- GaAl2PAs2 [I-4m2], +3.6% biaxial strain in the (001) plane, other dimensions held: PET-OMat-S (machine-learned potential) energy difference ΔE with respect to the unstrained lattice 26.88 meV/atom, mean in-plane stress σ∥ (positive = tensile) 4.879 GPa
- ordered ZnTe0.5Se0.5 [Cm], under biaxial strain of +2.4% in the (001) plane: DFT-r2SCAN energy difference ΔE with respect to the unstrained lattice 3.209 meV/atom, mean in-plane stress σ∥ (positive = tensile) 0.693 GPa
- Zn3Cd2In2S8 [F222], under biaxial strain of -2.4% in the (001) plane: DFT-r2SCAN energy difference ΔE with respect to the unstrained lattice 6.045 meV/atom, mean in-plane stress σ∥ (positive = tensile) -1.795 GPa
- SnSi2 [I41/amd], -1.5% biaxial strain in the (001) plane: DFT-PBEsol energy difference ΔE with respect to the unstrained lattice 4.279 meV/atom, mean in-plane stress σ∥ (positive = tensile) -1.904 GPa